crystal & space group & case & theory & result \\
\hline
AlBNP & P3m1 & (11-20) surface, 7.9 Å film & DFT-PBE & electron affinity 3.50 eV \\
NiPtCoRu & #99 & - & MACE-MPA-0 (machine-learned potential) & single-crystal elastic constant C44 129.8 GPa; Hill-averaged Poisson ratio 0.289; longitudinal sound speed in the polycrystalline material 5.242 km/s; transverse acoustic velocity v$_{T}$ in polycrystalline form 2.856 km/s; Debye temperature derived from elastic moduli 404.2 K \\